{"formula": "zinc-blende GaBi", "xc": "the relaxation of a second structure type (r2SCAN+rVV10)", "calculated functional's gap in the rock-salt form [eV]": 0.00}